amorphous indium gallium zinc oxide with an atomic ratio of In:Ga:Zn = 2:1:1, In atom (bonded to 5 O; 3.24 Å from the defect) at an O vacancy (charge 0; the missing O was bonded to 1 In and 2 Ga; nearest metals Ga at 1.6 Å, Ga at 1.6 Å, In at 2.1 Å, Zn at 3.2 Å and In at 3.2 Å); HSE06 on r²SCAN geometries (remark: such values missed their lab check, which had only other elements; a learned potential made the glass); nuclear quadrupole interaction constant C_Q(¹¹⁵In): 211 MHz
a-InGaZnO₄ (cooling rate 270 K/ps), In atom (bonded to 5 O; 3.59 Å from the defect) at an O vacancy holding one H (charge -1; as H on metal; the missing O was bonded to 2 In, 1 Ga and 1 Zn; nearest metals Ga at 1.8 Å, Zn at 1.9 Å, In at 2.3 Å, In at 3.5 Å and In at 3.6 Å); DFT (r2SCAN) (remark: such values missed their lab check, which had only other elements; a learned potential made the glass; metals trap two of the electrons, and in HSE06 such forms are almost never as stable as charge +1; includes a lasting rearrangement of the glass); nuclear quadrupole interaction constant C_Q(¹¹⁵In): -139 MHz; asymmetry parameter η of the electric field gradient tensor: 0.58
amorphous In₂O₃ (a-In₂O₃), In atom (bonded to 5 O; 3.22 Å from the defect) at an O vacancy holding one H (charge +1; as H on metal; the missing O was bonded to 3 In; nearest metals In at 2.0 Å, In at 2.2 Å, In at 2.5 Å, In at 3.2 Å and In at 3.7 Å); LAK on r²SCAN geometries (remark: such values missed their lab check, which had only other elements; a learned potential made the glass); nuclear quadrupole interaction constant C_Q(¹¹⁵In): 289 MHz
amorphous In-Ga oxide (In:Ga = 3:1), In atom (bonded to 5 O; to 6 O without the defect; 3.63 Å from the defect) at interstitial H (charge -1; as H on metal; nearest metals In at 1.8 Å, In at 2.0 Å, Ga at 3.3 Å, Ga at 3.4 Å and Ga at 3.5 Å); DFT (r2SCAN) (remark: such values missed their lab check, which had only other elements; a learned potential made the glass; usually not the lowest form at this charge; includes a lasting rearrangement of the glass); nuclear quadrupole interaction constant C_Q(¹¹⁵In): -265 MHz; asymmetry parameter η of the electric field gradient tensor: 0.79